Simulation summary

Within DFT-HSE06, MnFrBr3 (10-10) (P63/mmc, No. 194) (d_slab = 13.2 Å) (remark: not the ground state) is found to have a computed band gap of 4.02 eV. Ni3Co8 (C2/m, No. 12) was studied in DFT-HSE06, where its computed band gap equals 0.00 eV. ZnSnSe2 (P63mc, No. 186) was studied in HSE06+D3(BJ), where its computed band gap equals 1.10 eV. lanthanum indate (LaInO3) (P63/mmc, No. 194) was studied in DFT-HSE06, where its computed band gap equals 3.67 eV. Within HSE12, AlAg4Sc5 (P4/mmm, No. 123) is found to have a computed band gap of 0.00 eV. ZnCs2F5 (P4/mmm, No. 123) was studied in DFT (LDA), where its computed band gap equals 0.00 eV. Within DFT-HSE06, RhAgCu5Al (Pmm2) is found to have a computed band gap of 0.00 eV. Ga2Ag7Au2 (C2/m, No. 12) was studied in DFT-HSE06, where its computed band gap equals 0.00 eV. When bulk SnCdK2S4 (monoclinic) is measured, the band gap is 2.2 eV. Within HISS, SnCdK2S4 (100) (I-4, No. 82) (d_slab = 14.5 Å) is found to have a computed band gap of 3.35 eV. Within DFT-HSE06, the (11-20) surface of VMo2C2 (R-3m) (5.9 Å film) is found to have a computed band gap of 0.00 eV. When bulk Sb2Se3 (orthorhombic, Pnma) is measured, the band gap is 1.2 eV. Within DFT-HSE06, the (010) face of antimony selenide (Sb2Se3) (P21/m, No. 11) (d_slab = 8.0 Å) is found to have a computed band gap of 1.84 eV. Within DFT-PBEsol, a (11-20) film of RbScS2 (about 10 Å thick, with Cs for the outermost Rb) is found to have a computed band gap of 1.60 eV.